At the binary-encounter-Bethe (BEB) theory on Hartree-Fock orbitals with an ωB97M-V threshold level, gaseous InH3(NH3) (name: amminetrihydridoindium) (remark: not checked against measurements) shows a total electron-impact ionization cross section at 70 eV of 8.63 Å², a total electron-impact ionization cross section at 100 eV of 8.34 Å², a total electron-impact ionization cross section at 200 eV of 6.70 Å², a total electron-impact ionization cross section at 500 eV of 4.06 Å² and a total electron-impact ionization cross section at 1000 eV of 2.51 Å².
According to r²SCAN, a Pt substitutional on C in 4H-SiC (4H polytype, quasi-cubic (k) C site, charge +2) has an on-site spring constant k_min of platinum in the most compliant direction of 20.9 eV/Å², an on-site force constant of Pt along the intermediate principal axis of 20.9 eV/Å² and a maximum principal value of the onsite force-constant tensor Φ_ii of the platinum atom of 22.6 eV/Å².
At the DD-PBE0 on HSE06 geometries level, the complex formed by a H interstitial defect and a vacant N site in alpha-GaN (charge +1, spin 1/2, about Cs symmetry, nucleus: N with 4 Ga at 1.92 to 1.95 Å, 1.92 Å from the atom with the most spin, mean of 4 alike) (remark: this charge is never the stable one) shows a ¹⁴N isotropic hyperfine coupling constant of 19.3 MHz, an axial part b of the ¹⁴N hyperfine interaction (A∥ = a_iso + 2b) of 2.65 MHz, an e²Qq/h (¹⁴N) of 0.34 MHz and a spin-up minus spin-down electron count in the atom's Voronoi cell of 0.056 electrons.
According to r²SCAN+rVV10, one HCl molecule on free-standing nanoporous graphene (one C6 ring removed, 6 pore-edge C atoms replaced by O) (at the transition state for passing through) has a highest harmonic normal-mode frequency of the guest with all host atoms fixed of 2831 1/cm, a harmonic wavenumber ν̃ of the 2nd highest guest mode (rigid membrane) of 505 1/cm, a 3rd highest harmonic vibrational frequency of the guest (sheet fixed) of 387 1/cm, a guest harmonic frequency ω (4th highest mode, fixed sheet) of 212 1/cm and a guest harmonic frequency ω (5th highest mode, fixed sheet) of 183 1/cm.
According to RPBE//r²SCAN+rVV10, the etch step (*NH)2(*O)SiF + H(g) → (*NH)(*O)SiHF + *NH• (H• breaking the Si-N back bond, from the Si side; NH in place of two of the site's O neighbours) on α-cristobalite SiO2(101) with 4.9 ≡Si-OH per nm² (one OH per surface Si bearing it) (1.63 nm² cell) (remark: not checked against measurements) has a reactant adsorption energy before reaction (negative means binding) of 0.08 eV.
According to HSE06 on r²SCAN geometries, a Zn atom (neighbours O at 1.89, 1.90 and 1.99 Å; nearest metal In at 3.30 Å; 2.07 Å from the defect) at an O vacancy (charge +2; the missing O was bonded to 1 Ga and 2 Zn; nearest metals Zn at 2.1 Å, Zn at 3.1 Å, Zn at 3.3 Å, Zn at 3.4 Å and In at 3.4 Å) in amorphous InGaZnO4 of low density (5.24 g/cm³) (remark: such values missed their lab check; a learned potential made the glass; includes a lasting rearrangement of the glass) has a QCC C_Q for Zn-67 of 48.0 MHz and an asymmetry parameter of the nuclear quadrupole interaction of 0.66.
According to LAK on r²SCAN geometries, an O atom (bonded to 1 In, 1 Ga and 2 Zn at 1.90 to 2.25 Å) in a-In–Ga–Zn–O with cation ratio In:Ga:Zn = 1:1:2 (defect-free, quenched sample 4) (remark: such values missed their lab check; a learned potential made the glass) has a C_Q (e²qQ/h) of ¹⁷O of 2.91 MHz.
According to GGA-PBEsol, the (3 2 -1) surface of MoSi2 (C11b structure, unreconstructed, vicinal to (110), third lowest-energy edge termination in PBEsol at midway chemical potentials, whose least coordinated atom is Mo with 5 neighbours, with 1 fewer Si atom per period than the crystal and its terraces would have) (remark: not checked against measurements) has a work function of 3.89 eV.